First-principles data

ZnCl₂_ads on cobalt (0001) by RPBE//rev-vdW-DF2 (remark: the same calculation in rev-vdW-DF2 missed its lab check; some starts fell apart, so it may be short-lived) → E_ads (negative if bound) -0.51 eV, formation energy w.r.t. Zn(s) + HCl(g) + H₂(g) -1.56 eV
CHF₃ on H-covered Ru(0001) (θ_H = 1 ML, fcc hollows), molecularly adsorbed at 0.99 per nm² by r2SCAN+rVV10 (remark: not checked against measurements) → adsorption energy E_ads (negative = exothermic) -0.23 eV
TaF₅ on fluorinated alpha-Al₂O₃(0001) with 15.3 bridge-bonded F per nm², molecularly adsorbed at 0.73 per nm² by HSE06-D3//r2SCAN+rVV10 (remark: not checked against measurements; counts from the monomer, though the vapour can be largely dimers) → adsorption energy E_ads (negative = exothermic) -0.37 eV
H₂O/β-Si₃N₄(101̄0) with 4.5 NH₂ and 4.5 NH per nm², molecularly adsorbed at 0.76 per nm² by RPA@PBEsol//r2SCAN+rVV10 (remark: not checked against measurements) → adsorption energy E_ads (negative = exothermic) -0.44 eV
NH₂ on the fully Si–Cl terminated Si(111) surface, molecularly adsorbed at 0.87 per nm² by r2SCAN+rVV10 (remark: not checked against measurements; distant slab atoms move, so it may depend on the cell's size; at best metastable, as a reacted form is lower in r2SCAN+rVV10) → adsorption energy E_ads (negative = exothermic) -1.21 eV
WCl5 adsorbed on amorphous HfO2 with 6.7 OH per nm², coverage 0.84 per nm², intact by RPBE-D3//r2SCAN+rVV10 (remark: not checked against measurements; one small patch, and a learned potential made the glass; a bond of the surface opens) → adsorption energy E_ads (negative = exothermic) -2.41 eV
dicobalt hexacarbonyl tert-butylacetylene adsorbed on dried amorphous SiO2, with strained, exposed Si and 1.4 free OH per nm², molecularly adsorbed at 0.69 per nm² by rev-vdW-DF2//r2SCAN+rVV10 (remark: the same calculation in r2SCAN+rVV10 missed its lab check; one small patch, and a learned potential made the glass; the surface is metastable, as it has a lower form) → adsorption energy E_ads (negative = exothermic) -0.68 eV
NH3 adsorbed on Mo(110) precovered with 1.7 (Cp) per nm², 1.75 nm² cell by r2SCAN+rVV10//rev-vdW-DF2 (remark: the same calculation in rev-vdW-DF2 missed its lab check on clean surfaces) → E_ads (negative if bound) -0.99 eV
Si-terminated IrSi(011) with adsorbed cyclo[CH(SiI₃)CHCHCHCH] (axes b < a < c) by r2SCAN+rVV10//rev-vdW-DF2 (remark: the same calculation in rev-vdW-DF2 missed its lab check) → E_ads (negative if bound) -2.35 eV, formation energy (gas-phase reference states: HI, SiH₄, CH₄, H₂) 2.14 eV
MeNH2 adsorbed on Ir(111), with a quarter layer of O in fcc hollows (2×2), molecularly adsorbed at 0.98 per nm² by r2SCAN+rVV10 (remark: not checked against measurements) → adsorption energy E_ads (negative = exothermic) -1.92 eV
RhCl(PF3)2 adsorbed on Rh(111) precovered with 5.1 C2H5 per nm², 1.57 nm² cell by r2SCAN+rVV10//rev-vdW-DF2 (remark: the same calculation in rev-vdW-DF2 missed its lab check on clean surfaces; the slab's lower magnetic state isn't used) → E_ads (negative if bound) -2.24 eV
surface-bound SiBr₃Cl on silicon-terminated NbSi₂(101̄2) by optB88-vdW//rev-vdW-DF2 (remark: the same calculation in rev-vdW-DF2 missed its lab check) → E_ads (negative if bound) -0.62 eV, formation energy (gas-phase reference states: HCl, SiH₄, HBr, H₂) -3.74 eV
benzotriazole adsorbed on hydroxylated anatase TiO2(001), with 4.7 terminal OH per nm², molecularly adsorbed at 0.78 per nm² by RPBE-D3//r2SCAN+rVV10 (remark: not checked against measurements; the real surface's reconstruction is left out) → adsorption energy E_ads (negative = exothermic) -0.95 eV